{"compound": "AuNCO", "space_group": "Cmcm", "system": "on the lattice of AgNCO", "method": "r²SCAN+D3(BJ)", "average distance from each atom to its closest neighbor [angstrom]": 1.403, "⟨d⟩ from the Au site to its 2 NNs [angstrom]": 2.042}
{"compound": "AuPd₃In₂", "space_group": "Amm2", "system": "on the lattice of AuAg3In2", "method": "r2SCAN", "density of states N(E) averaged over approximately EF ± 0.2 eV [states/eV per atom]": 0.420, "isotropically averaged Drude plasma energy [eV]": 6.198, "orientation-averaged ρλ product [10⁻¹⁶ Ω m²]": 10.76}